CsCl-type rubidium bromide (1 1 0) surface, 17.3 Å film
functional: PET-OMat-S+D3(BJ) (machine-learned potential)
surface energy: 0.26 J/m²

Zr2CSe (space group R-3m), (11-20) surface, 5.2 Å film
functional: PBE
remark: doubtful: it includes the strain energy of another functional's geometry
surface energy: 1.75 J/m²

HfNF (space group Pmn21), (100) surface, 5.0 Å film
functional: PBEsol
remark: doubtful: it includes the strain energy of another functional's geometry
surface energy: 1.96 J/m²

NiO (space group Fm-3m), (110) surface, 5.8 Å film
functional: MACE-MPA-0 (machine-learned potential)
remark: not the ground state
surface energy: 2.04 J/m²

GeSi4C (11-20) surface (space group P3m1, No. 156), 7.3 Å film
functional: PBEsol
surface energy: 1.22 J/m²

CoNi (11-20) surface (space group P-6m2, No. 187), 7.3 Å film
functional: MEAM (force field)
surface energy: 1.99 J/m²

FeCoNi (1 0 0) surface (space group I4mm, No. 107), 4.9 Å film
functional: PET-OMat-S (machine-learned potential)
surface energy: 2.40 J/m²

Co4HfZrSi4 (space group C2/m), (010) surface, 7.4 Å film
functional: PET-OMat-S (machine-learned potential)
surface energy: 2.43 J/m²

NiCuAl (1 0 0) surface (space group I4mm, No. 107), 4.4 Å film
functional: PBE
remark: doubtful: it includes the strain energy of another functional's geometry
surface energy: 1.87 J/m²

HfW (1 0 0) surface (space group Cmmm, No. 65), 6.7 Å film
functional: LDA
remark: doubtful: it includes the strain energy of another functional's geometry
surface energy: 2.70 J/m²

Nb2W (space group Fmmm), (001) surface, 13.7 Å film
functional: PET-MAD-S 1.6 (machine-learned potential)
surface energy: 2.14 J/m²

Zr4PtZn (1 0 0) surface (space group C2/m, No. 12), 10.7 Å film
functional: LDA
surface energy: 2.23 J/m²

AuAlTe2 (11-20) surface (space group R3m, No. 160), 6.7 Å film
functional: revPBE+D3(BJ)
remark: doubtful: it includes the strain energy of another functional's geometry
surface energy: 0.39 J/m²

2H-metallic silver (0001) surface, 4.7 Å film
functional: SCC-DFTB (tight binding)
surface energy: 1.02 J/m²
observed: Ag (Fm-3m): mean surface energy 1.14 J/m² (crystal-vapour)

orthorhombic NiGe (space group Pnma), (001) surface, 8.6 Å film
functional: PBE
remark: doubtful: it includes the strain energy of another functional's geometry
surface energy: 1.39 J/m²

NiSi2 (space group I4/mcm), (100) surface, 11.0 Å film
functional: PBEsol
surface energy: 1.43 J/m²

Ge5Si2C3 (space group R3m), (11-20) surface, 6.9 Å film
functional: PBE
surface energy: 0.59 J/m²

strontium lanthanum gallate (SrLaGaO4) (space group I4mm, No. 107), (1 0 0) surface, 9.6 Å film
functional: MACE-MPA-0 (machine-learned potential)
surface energy: 1.04 J/m²

HfTi2N3 (1 1 0) surface (space group I4/mmm, No. 139), 8.7 Å film
functional: PBE
remark: doubtful: it includes the strain energy of another functional's geometry
surface energy: 1.29 J/m²

WGeSi (0 1 0) surface (space group Cmcm, No. 63), 8.1 Å film
functional: PBE
surface energy: 1.78 J/m²

SiSn (11-20) surface (space group P63/mmc, No. 194), 3.8 Å film
functional: PBEsol
surface energy: 0.64 J/m²

ZrTiSi2 (0 1 0) surface (space group Pmc21, No. 26), 15.4 Å film
functional: PBEsol
surface energy: 2.54 J/m²

BaSrZnAs2 (11-20) surface (space group P3m1, No. 156), 4.4 Å film
functional: LDA
remark: doubtful: it includes the strain energy of another functional's geometry
surface energy: 0.75 J/m²

L12 AuAg3 (1 1 1) surface (space group Pm-3m, No. 221), 7.0 Å film
functional: PET-MAD-S 1.6 (machine-learned potential)
surface energy: 0.94 J/m²